[r2SCAN+rVV10] ZnCd2TeO6 (P-1, triclinic): conduction-band effective mass = 0.26 m_0
[r2SCAN+rVV10] BiAuK2 (Cmcm, orthorhombic): conduction-band effective mass = 0.36 m_0